{"compound": "HfWN2", "space_group": "P-6m2", "method": "DFT-PBE", "electronic DOS in a window of about ±0.2 eV centered on the Fermi energy [states/eV per atom]": 0.413, "average electron speed at the Fermi level [10⁵ m/s]": 6.005}
{"compound": "TaNbC", "space_group": "P3m1", "system": "(11-20) surface, 6.2 Å slab", "method": "DFT-r2SCAN", "electronic DOS in a window of about ±0.2 eV centered on the Fermi energy [states/eV per atom]": 0.853}